DFT results

Pt3S2Se2Te2 in C2/m by r²SCAN → average DOS within approximately ±0.2 eV of the Fermi level 0.207 states/eV per atom